{"compound": "Ge:Hf0.5Zr0.5O2 in the antipolar Pbca phase, 18.8 cation% Ge", "system": "zero external stress, random alloy modelled by one Hf13Zr13Ge6O64 SQS", "method": "HSE06 on r2SCAN+rVV10 geometries", "remark": "not checked against measurements", "calculated bandgap energy (counting any defect levels) [eV]": 4.78}
{"compound": "Zn-Ti co-doped wurtzite GaN with 8.33% Zn and 8.33% Ti on the cation sites", "system": "(0001) film, εxx = εyy = 0%, single SQS cell (Ga40Zn4Ti4N48)", "method": "HSE06 on r2SCAN+rVV10 geometries", "remark": "this method missed its lab check", "calculated bandgap energy (counting any defect levels) [eV]": 2.79}
{"compound": "B-doped wurtzite Al0.67Sc0.33N with B on 4.17% of cation sites", "system": "zero external stress, random alloy modelled by one Al30Sc16B2N48 SQS", "method": "r2SCAN+rVV10", "remark": "the same calculation in HSE06 missed its lab check", "calculated bandgap energy (counting any defect levels) [eV]": 3.09}
{"compound": "tetragonal HfO2:Ce (P42/nmc, Ce at 9.38% of cations)", "system": "zero external stress, random alloy modelled by one Hf29Ce3O64 SQS", "method": "HSE06", "remark": "not checked against measurements", "calculated bandgap energy (counting any defect levels) [eV]": 4.24}
{"compound": "wurtzite Al0.75Sc0.25N with oxygen substituted on 6.25% of anion sites and a compensating cation-vacancy concentration of 2.08% of cation sites", "system": "(0001) film, εxx = εyy = +3%, single SQS cell (Al35Sc12N45O3)", "method": "r2SCAN+rVV10", "remark": "the same calculation in HSE06 missed its lab check", "calculated bandgap energy (counting any defect levels) [eV]": 3.42}
{"compound": "t-phase Hf0.5Zr0.5O2 (space group P42/nmc) with 12.5 cation% Gd and 12.5 cation% Nb", "system": "zero external stress, random alloy modelled by one Hf12Zr12Gd4Nb4O64 SQS", "method": "HSE06 on r2SCAN+rVV10 geometries", "remark": "not checked against measurements; 4f levels left out", "calculated bandgap energy (counting any defect levels) [eV]": 4.82}
{"compound": "Al/Nb co-substituted Pca2₁ HfO2 (Al on 12.5% of cation sites, Nb on 12.5% of cation sites)", "system": "zero external stress, random alloy modelled by one Hf24Al4Nb4O64 SQS", "method": "HSE06 on r2SCAN+rVV10 geometries", "remark": "not checked against measurements", "calculated bandgap energy (counting any defect levels) [eV]": 4.60}
{"compound": "Na-Y co-doped wurtzite ZnO with 4.17% Na and 4.17% Y on the cation sites", "system": "zero external stress, random alloy modelled by one Zn44Na2Y2O48 SQS", "method": "r2SCAN", "remark": "the same calculation in HSE06 missed its lab check", "calculated bandgap energy (counting any defect levels) [eV]": 1.38}
{"compound": "single WSe2 layer (BcB) between a lower MoSe2 layer (AbA) and an upper MoSe2 layer (CaC)", "system": "bottom-up stacking notation, uppercase anions, strained into a commensurate 1×1 cell", "method": "HSE06 on r2SCAN+rVV10 geometries", "remark": "not checked against measurements", "calculated bandgap energy [eV]": 1.52}
{"compound": "rutile TiO2 with 1 Ti replaced by Hf in a supercell of 8 formula units", "system": "(110) film clamped to the lattice of IrO2, space group Imm2", "method": "DD-PBE0 on r2SCAN+rVV10 geometries", "remark": "not checked against measurements; functionals give different space groups; for one orientation of the dopants", "calculated bandgap energy [eV]": 3.34}
{"compound": "o-HfO2:Zr (Pca2₁, 50% of cations) with the dopants filling successive neighbouring cation planes stacked along [100]", "system": "mechanically free, Hf16Zr16O64 cell, lowest of the unconstrained pathways found for reversing the polarization of 32 formula units", "method": "HSE06 on r2SCAN+rVV10 geometries", "calculated bandgap energy (at the transition state) [eV]": 5.56}
{"compound": "monoclinic (P21/c) ZrO2 with Sc on 12.5% of cation sites and F on 6.25% of anion sites", "system": "zero external stress, random alloy modelled by one Zr28Sc4O60F4 SQS", "method": "HSE06", "remark": "not checked against measurements", "calculated bandgap energy (counting any defect levels) [eV]": 5.47}
{"compound": "polar Pca2₁ phase of ZrO2 with 6.25 cat.% Y and compensating vacancies on 1.56% of O sites", "system": "epitaxially strained to the (001) plane of the polar phase at +3% biaxial strain, in its own lowest-energy orientation, single Zr30Y2O63 SQS", "method": "HSE06 on r2SCAN+rVV10 geometries", "remark": "not checked against measurements", "calculated bandgap energy (counting any defect levels) [eV]": 4.91}
{"compound": "polar Pca2₁ phase of ZrO2 with 9.38 cat.% Mg and compensating vacancies on 4.69% of O sites", "system": "fully relaxed, one Zr29Mg3O61 SQS, lowest unconstrained polarization switching pathway found for 32 f.u.", "method": "HSE06 on r2SCAN+rVV10 geometries", "remark": "a more distorted form of the stress-free polar phase is lower", "calculated bandgap energy (at the transition state) [eV]": 5.08}
{"compound": "rutile TiO2", "system": "(110) film at +3% biaxial strain, space group Ima2", "method": "HSE06 on r2SCAN+rVV10 geometries", "remark": "not checked against measurements", "calculated bandgap energy [eV]": 3.52}
{"compound": "periodic (001) heterostructure of rutile-structured TiO2 and ZrO2", "system": "1 and 3 cation planes in turn, stress-free, space group Cmmm", "method": "DD-PBE0 on r2SCAN+rVV10 geometries", "remark": "not checked against measurements", "calculated bandgap energy [eV]": 4.28}
{"compound": "Ga-doped wurtzite Al0.83Sc0.17N with Ga on 8.33% of cation sites", "system": "fully relaxed, one Al36Sc8Ga4N48 SQS, lowest unconstrained polarization switching pathway found for 48 f.u.", "method": "HSE06 on r2SCAN+rVV10 geometries", "calculated bandgap energy (at the transition state) [eV]": 4.44}
{"compound": "Sc-doped wurtzite AlN with Sc on 33.3% of cation sites", "system": "(0001) film, biaxial strain ε = +3%, one Al32Sc16N48 quasirandom cell, lowest-lying unconstrained +P to −P path found, 48 f.u.", "method": "HSE06 on r2SCAN+rVV10 geometries", "calculated bandgap energy (at the transition state) [eV]": 3.28}
{"compound": "(11-20) 180° domain wall in wurtzite AgI", "system": "armchair polarity-inversion boundary at +3% biaxial strain across the c axis", "method": "HSE06 on r2SCAN+rVV10 geometries", "remark": "not checked against measurements; small changes of the gap are unreliable", "calculated bandgap energy (of a single domain, on the supercell's k-mesh) [eV]": 2.56, "calculated bandgap energy (with the walls, on the supercell's k-mesh) [eV]": 2.50, "ΔEv (relative to single domain) [eV]": -0.01, "conduction band minimum relative to that of a single domain [eV]": -0.07}
{"compound": "polar Pca2₁ phase of Hf0.5Zr0.5O2 with 6.25 cat.% Y and compensating vacancies on 1.56% of O sites", "system": "(111) thin film, in-plane biaxial strain -1%, one Hf15Zr15Y2O63 quasirandom supercell, homogeneous ferroelectric switching along the polar/spacer layer-exchange path", "method": "HSE06 on r2SCAN+rVV10 geometries", "calculated bandgap energy (at the transition state) [eV]": 5.20}
{"compound": "polar orthorhombic (Pca21) Hf0.5Zr0.5O2 with Sr on 3.12% of the cation sites and compensating vacancies on 1.56% of the O sites", "system": "(001) film at -3% biaxial strain, one quasi-random Zr16Hf15SrO63 cell", "method": "HSE06 on r2SCAN+rVV10 geometries", "remark": "not checked against measurements", "calculated bandgap energy (counting any defect levels) [eV]": 5.33}
{"compound": "tetragonal (P42/nmc) ZrO2 with Al on 12.5% of the cation sites and compensating vacancies on 3.12% of the O sites, with the dopants filling adjacent cation planes in turn, normal to the polar phase's b axis", "system": "stress-free, Zr28Al4O62 cell", "method": "HSE06", "remark": "not checked against measurements", "calculated bandgap energy (counting any defect levels) [eV]": 5.54}
{"compound": "Gd-doped wurtzite GaN with Gd on 33.3% of cation sites", "system": "(0001) film, εxx = εyy = 0%, single SQS cell (Ga32Gd16N48)", "method": "HSE06 on r2SCAN+rVV10 geometries", "remark": "this method missed its lab check; 4f levels left out", "calculated bandgap energy (counting any defect levels) [eV]": 2.90}
{"compound": "brookite TiO2 with 1 Si for Ti in 16 formula units", "system": "stress-free, space group P1", "method": "HSE06 on r2SCAN+rVV10 geometries", "remark": "not checked against measurements; the brookite cell's phonons weren't tested", "calculated bandgap energy [eV]": 3.85}